First-principles data

We ran r2SCAN meta-GGA on an O atom (bonded to 3 In and 1 Zn; 3.04 Å from the defect) at an O vacancy holding one H (charge +1; as H on metal; the missing O was bonded to 1 In, 1 Ga and 1 Zn; nearest metals Ga at 1.8 Å, Zn at 2.1 Å, In at 2.4 Å, Zn at 3.0 Å and Ga at 3.5 Å) in amorphous InGaZnO4 (remark: such values missed their lab check; a learned potential made the glass; includes a lasting rearrangement of the glass) and found that its ¹⁷O NMR quadrupolar coupling parameter C_Q is -3.37 MHz and its EFG tensor asymmetry is 0.52.
When atomic C adsorbed on Mo(321) precovered with 9.0 C per nm² (1.11 nm² cell) is calculated with rev-vdW-DF2 (remark: the surface itself rearranges; the layer rearranges into a higher form than its reference, and a lower one may exist; the search may have missed a lower arrangement of the layer; may include a further rebuilding of the surface), the q_ads (Bader) is -1.32 e, the ΔΦ (after minus before adsorption) is 0.11 eV and the ω_max of the adsorbate (harmonic) is 724 cm-1.
We ran r2SCAN meta-GGA on a native Al interstitial (Al_{i}) in Re2Al (space group #139) (remark: not checked against measurements; a lower path may exist) and found that its migration volume along c is -1.0 Å^3, its Vineyard prefactor of the jump rate, c-axis hop is 3.5 THz and its magnitude of the imaginary frequency at the saddle point along c is 2.5 THz.
We ran r2SCAN+rVV10 on the reaction AlMe3 → AlMe2* + Me* (dissociative adsorption) on bare W(110) surface (1.13 nm² surface cell) (remark: not checked against measurements) and found that its energy of adsorption before reaction, with negative values for bound states is -2.26 eV and its product energy referenced to the separated reactants is -2.92 eV.
When interstitial Ti (Ti_{i}) in 4H-silicon carbide (ground-state structure at each charge state q) is calculated with HSE06 hybrid DFT (remark: not checked against measurements), the lowest eigenvalue of the elastic dipole tensor in charge state +2, with the Fermi level at the VBM (positive for lattice expansion) is 7.9 eV, the middle principal elastic dipole moment at charge +2, Fermi level at VBM (sign convention: positive expands the crystal) is 22.6 eV and the largest principal value of the elastic dipole tensor in charge state +2 with the Fermi level at the VBM (positive for lattice expansion) is 22.6 eV.
When reacted SiH3(NiPr2) (split into C6H14NSi (on Ir) and 3 × H (on Ir)) on bare Ir(111) surface (coverage 0.98 × 10¹⁴ cm⁻²) is calculated with r2SCAN on r2SCAN+rVV10 geometries (remark: other products may be lower), the work function after adsorption is 4.27 eV.
When the aqueous cleavage of the Si-C bond of Si(OH)3-C≡CH (a cluster model of a low-k film, as made or after a plasma) by F⁻ (3 additional explicit H₂O, etchant at 1 mol L⁻¹, associative reaction path) is calculated with PBE0-D3(BJ)/SMD//B3LYP-D4 (remark: this method missed its lab check), the Gibbs free energy of association of the separated reactants into the reactant complex at 25 °C is 3.7 kJ/mol, the relative Gibbs energy of TS1 (Si-F formation, 25 °C, separated reactants taken as zero) is 36.5 kJ/mol, the Gibbs free energy of the first intermediate (adduct) relative to the separated reactants at 25 °C is 17.6 kJ/mol, the Gibbs energy of the second transition state relative to the separated reactants (Si-C breaks, 25 °C) is 53.3 kJ/mol, the relative Gibbs energy ΔG of INT2 (bond cleaved, incoming group bound to the central atom, 25 °C, separated reactants as zero) is 21.3 kJ/mol and the free energy at 25 °C of the third activated complex (2 hydrogen transfers) with the separated reactants taken as zero is 30.7 kJ/mol.
When an isolated slab with 6 metal-atom layers built from bulk P42/nmc ZrO2 in the (001) orientation (top and bottom surfaces each with 1 O swapped for as many NH per 26 Å², Miller indices of the 3.6 × 3.6 × 5.2 Å cell) is calculated with r2SCAN on r2SCAN+rVV10 geometries (remark: not checked against measurements), the surface energy σ (mean of both faces, relative to the crystal and free NH3 and H2O at 0 K) is 2.08 J/m^2, the E − E_ref (ref.: bulk monoclinic P21/c with isolated NH3 and H2O at 0 K) is 638.9 meV per cation, the ΔE_bulk of the parent phase relative to the m-phase (P21/c) is 79.8 meV per cation and the E(products) − E(reactants) per O replaced by NH when the bare slab reacts with NH3 and liberates H2O is 1.121 eV.
We ran RPBE//r2SCAN+rVV10 on the reaction SiH4(g) → SiH3* + H* (dissociative adsorption; SiH3 goes to the Ge rest atom and H to the Ge adatom) at an adatom and the nearest rest atom (bare Ge and bare Ge) on clean Ge(111)-2×2 with adatoms (1.66 nm² cell) (remark: not checked against measurements) and found that its energy of adsorption before reaction, with negative values for bound states is 0.14 eV and its product energy referenced to the separated reactants is -0.23 eV.
We ran PBEsol ΔSCF on r2SCAN geometries on a Se-for-N substitution (Se_{N}) in beta-silicon nitride (charge +1, on the N site with 3 Si at 1.73 to 1.74 Å, atom: N with 4 Si at 1.81 to 2.13 Å, 4.4 Å from the defect) (remark: such values missed their lab check) and found that its N 1s BE shift referenced to the same crystallographic site in the pristine host is 1.32 eV and its N 1s core-level binding energy shift relative to the average over N sites in the perfect crystal is 1.42 eV.
We ran ωB97X-D3(BJ) on gaseous InMeF2 (name: difluoro(methyl)indium) and found that its q_Hirshfeld(In) is 0.81 e, its net Hirshfeld charge on the Me ligand is -0.07 e and its net charge on each F atom from Hirshfeld population analysis is -0.37 e.
We ran transition-state theory on HSE06-D3(BJ)//r2SCAN+rVV10 on H2 adsorbed on a full inhibitor layer of acetic acid (bound by AcOH + OH* → C2H3O2* + H2O; 0.7 per nm²) on methylated amorphous SiO2 with 2.8 Si-CH3/nm² and 1.4 OH/nm² (model of SiOCH) (1.45 nm² supercell) (remark: r2SCAN+rVV10 missed its lab check on layers' densities and losses; one patch of a glass that a learned potential made; the slab may have a lower form) and found that its log10(k_des/s⁻¹) for molecular desorption at 150 °C is 12.4, its log10(k_des/s⁻¹) for molecular desorption at 250 °C is 12.4, its log10(k_des/s⁻¹) for molecular desorption at 350 °C is 12.4 and its log10(k_des/s⁻¹) for molecular desorption at 450 °C is 12.4.
We ran r2SCAN on r2SCAN+rVV10 geometries on the adsorbed product of the step O-H* + B2H6 → O-B2H5* + H2 on hydroxyl-covered (0001) face of alpha-Al2O3 bearing 15.3 bridged OH groups per square nanometre (coverage 0.73 × 10¹⁴ cm⁻²) (remark: the product may have lower forms) and found that its change in the vacuum energy level from the adsorbate-free to the adsorbate-covered surface is 0.46 eV.
We ran LAK on HfMo2 (space group Fd-3m) (remark: not checked against measurements) and found that its ρ₀ × λ, isotropic constant electron mean free path is 12.4 ×10⁻¹⁶ Ω m².
We ran a collision-limit estimate on r2SCAN-D4//PBE0-D3(BJ) on the gas-phase reaction Ge(NMe2)(OiPr)3 → Ge(NMe2)(OiPr)2 + OiPr (remark: not checked against measurements) and found that its upper-limit estimate of log10(k∞ / s⁻¹) at T = 200 °C is -17.4, its upper-limit estimate of log10(k∞ / s⁻¹) at T = 300 °C is -10.7 and its upper-limit estimate of log10(k∞ / s⁻¹) at T = 400 °C is -6.0.
We ran LAK on r2SCAN geometries on a Ga atom (bonded to 4 O; 3.93 Å from the defect) at an O vacancy holding one H (charge -1; as H on metal; the missing O was bonded to 1 In and 2 Zn; nearest metals Zn at 1.9 Å, Zn at 2.3 Å, Zn at 2.9 Å, In at 2.9 Å and Zn at 3.3 Å) in amorphous InGaZnO_x (In/Ga/Zn molar ratio 1/1/2) (remark: such values missed their lab check; a learned potential made the glass; it may ionize in a larger cell; metals trap two of the electrons, and in HSE06 such forms are almost never as stable as charge +1; includes a lasting rearrangement of the glass) and found that its ⁷¹Ga quadrupole coupling constant (C_Q) is 17.7 MHz.
We ran ωB97M-V//ωB97X-D3(BJ) on the gas-phase dissociation AlH2Me → AlHMe + H (remark: not checked against measurements) and found that its BDE(0 K) is 3.67 eV.
We ran r2SCAN meta-GGA on ruthenium (Ru) (space group #194) ((0001)[1-100] shear with a fixed superimposed hydrostatic pressure of 4 GPa, other stresses relaxed to their hydrostatic values, stress and strain in excess of the hydrostatic preload) and found that its relative volume change at 17.5% shear strain is 1.4 %.
We ran B3LYP-D4/C-PCM on the second transition state in the aqueous cleavage of the Si-N bond of Si(NHSiH3)2F-NHSiH3 (a cluster model of silicon nitride) by water (helped by NH3) (3 further explicit waters, etchant at 1 mol/L, associative path; at this point: H transfer) and found that its Si–N distance to the leaving group is 1.828 Å and its imaginary frequency magnitude is 988 cm-1.
When a Zr atom (bonded to 7 O at 1.96 to 2.42 Å; 0.3 Å into the amorphous SiO2 from the SiO2/Hf0.5Zr0.5O2 interface nearest the channel's lower face) in a stack of Si(001)/SiO2/Hf0.5Zr0.5O2 stack is calculated with PBEsol ΔSCF on HSE06 geometries (remark: atoms' shifts narrowly missed their lab check; one small model of the interface; a final state kept from drawing electrons into an empty level; includes this model's interface dipole), the Zr 3d binding energy shift relative to the average inside the amorphous Hf0.5Zr0.5O2 is 0.08 eV, the Zr 3d binding-energy shift in the initial-state approximation, referenced to the mean line inside the amorphous Hf0.5Zr0.5O2 layer is -0.09 eV and the final-state part of the Zr 3d CLS (vs. a-Hf0.5Zr0.5O2 interior mean) is 0.17 eV.
When the reaction [C6H6N]* + Hf(OiPr)4 → OiPr* + [C6H6N]Hf(OiPr)3 (Hf(OiPr)4 = tetraisopropoxohafnium) at a full inhibitor layer of aniline (bound by aniline → C6H6N* + ½ H2; 5.4 per nm²) on bare Cu(111) (1.48 nm² cell) is calculated with r2SCAN+rVV10 (remark: a surface atom is drawn up, over an unknown barrier; an inhibitor lifts off the surface, over an unknown barrier; an unconfirmed saddle), the qB(reacting Cu, TS) from Bader charge analysis is 0.58 e, the qB(reacting N, TS) from Bader charge analysis is -1.29 e, the qB(reacting Hf, TS) from Bader charge analysis is 2.56 e and the qB(reacting O, TS) from Bader charge analysis is -1.17 e.
When gaseous GaF⁺ (doublet, cation of: gallium monofluoride) is calculated with ωB97X-D3(BJ), the ZPE is 0.045 eV and the harmonic vibrational wavenumber is 730 cm-1.
We ran HSE06 on r2SCAN geometries on an O atom (bonded to 1 In, 1 Ga and 2 Zn; 3.40 Å from the defect) at an O vacancy (charge +2; the missing O was bonded to 1 In and 2 Ga; nearest metals Ga at 2.3 Å, In at 2.3 Å, Ga at 2.8 Å, Ga at 3.2 Å and Ga at 3.2 Å) in amorphous InGaZnO_x (In/Ga/Zn molar ratio 1/3/2) (remark: such values missed their lab check; a learned potential made the glass) and found that its ¹⁷O NMR quadrupolar coupling parameter C_Q is -3.08 MHz.
When one Cd atom on free-standing monolayer 1H-TaS2 with one Ta vacancy (where it lands, in a periodic sheet of 47 atoms) is calculated with rev-vdW-DF2, the Φ (atom side) is 6.12 eV.
When a lone gallium (Ga) atom on free-standing monolayer hexagonal BN with a single B vacancy whose 3 surrounding atoms are O-substituted is calculated with HSE06+rVV10 on r2SCAN+rVV10 geometries (remark: the same calculation in r2SCAN+rVV10 missed its lab check), the E_ads at the most favorable site, referenced to the isolated atom, positive for binding is 0.42 eV, the penetration transition-state energy vs. free atom is 2.90 eV, the lowest-energy-site energy with respect to an adatom on the pristine monolayer is -0.11 eV and the ΔETS for passing through the sheet (ref. adatom on pristine sheet) is 3.21 eV.
We ran ωB97X-D3(BJ) on gaseous RhH(CO)3⁻ (doublet, anion of: tricarbonylhydridorhodium) and found that its q_Hirshfeld(Rh) is 0.00 e, its q_Hirshfeld(H) is -0.12 e, its Hirshfeld group charge per coordinated carbonyl is -0.29 e, its net Hirshfeld spin population at the Rh site is 0.47, its net Hirshfeld spin population at the H site is 0.10 and its Hirshfeld spin population on each CO ligand is 0.14.
When an O atom (bonded to 1 In and 2 Ga; 3.14 Å from the defect) at an O vacancy (charge 0; the missing O was bonded to 4 Ga; nearest metals Ga at 1.8 Å, Ga at 2.1 Å, Ga at 2.3 Å, Ga at 2.3 Å and Ga at 3.2 Å) in amorphous In-Ga oxide (In:Ga = 1:2) is calculated with r2SCAN meta-GGA (remark: such values missed their lab check; a learned potential made the glass), the ¹⁷O NMR quadrupolar coupling parameter C_Q is 4.22 MHz and the EFG tensor asymmetry is 0.37.
We ran r2SCAN meta-GGA on an O atom (bonded to 2 Ga and 1 Zn at 1.80 to 1.96 Å) in amorphous InGaZnO_x (In/Ga/Zn molar ratio 2/2/1) (pristine structure from quench run 8) (remark: such values missed their lab check; a learned potential made the glass) and found that its ¹⁷O NMR quadrupolar coupling parameter C_Q is 5.58 MHz and its EFG tensor asymmetry is 0.55.
When an isolated neutral Co–Sr atom pair (lowest potential curve found, separated-atom asymptote set to zero) is calculated with scalar-relativistic Hartree-Fock (remark: not checked against measurements), the two-body interaction energy at 0.25 Å separation is 10466.0 eV, the two-body interaction energy at 0.3 Å separation is 6901.4 eV, the two-body interaction energy at 0.35 Å separation is 4569.9 eV, the two-body interaction energy at 0.4 Å separation is 3163.6 eV, the two-body interaction energy at 0.45 Å separation is 2278.5 eV and the two-body interaction energy at 0.5 Å separation is 1665.9 eV.
When the gas-phase dissociative electron attachment e⁻ + TiCp(OH) → TiCp⁻ + OH is calculated with PBE0-D3(BJ)//ωB97X-D3(BJ) (remark: not checked against measurements; a ground state's spin is unsure), the thermochemical reaction threshold ΔE(0 K) is 5.02 eV.
We ran r2SCAN + dilute-defect thermodynamics on a native Pt interstitial (Pt_{i}) in Pt2Al3 (space group #164) (remark: not checked against measurements) and found that its effective defect formation energy in the stoichiometric compound at low temperature is 1.49 eV.
When Al on Si's site next to Au on Si's site in diamond cubic Si (space group Fd-3m) (charge -1, spin 1/2, about Cs symmetry, nucleus: Si with 3 Si at 2.32 to 2.37 Å and 1 Au at 2.40 Å, with the most spin, mean of 2 alike) is calculated with PBEsol on HSE06 geometries, the net spin within the atom's Voronoi cell is 0.141 electrons.